Simulation summary

Q: What does DFT-r2SCAN give for a near-interface Ge vacancy in SiO2/Si0.75Ge0.25(110) (Si0.75Ge0.25 pseudomorphic to Si) (6.8 Å from interface 1 on the Si0.75Ge0.25 side, at a site with 1 Ge and 3 Si nearest neighbours) (remark: one site in one model; a nearby site is lower; a lower state of another sort isn't counted; not converged with the cell's size; the same calculation in HSE06 missed its lab check)?
A: The effective Hubbard correlation energy U of the defect at charge +1 is 0.14 eV and the effective Hubbard correlation energy U of the defect at charge 0 is 0.63 eV.

Task: estimate the DFT-r2SCAN result for the Se_{P}–P_{In} pair in zinc-blende indium(III) phosphide (charge +1, C3v symmetry, local vibrational mode: the highest of 5, 2-fold degenerate).
Answer: proportion of the vibrational mode's kinetic energy localised on the phosphorus of the defect 0.46, highest proportion of the mode's vibrational kinetic energy localised on any one of the 3 P neighbours 2.27 Å from the P of the defect 0.17, fraction of the mode's kinetic energy on one P atom 2.27 Å from the defect P (2nd largest among 3 such atoms) 0.17 and fraction of the mode's kinetic energy on one P atom 2.27 Å from the defect P (3rd largest among 3 such atoms) 0.17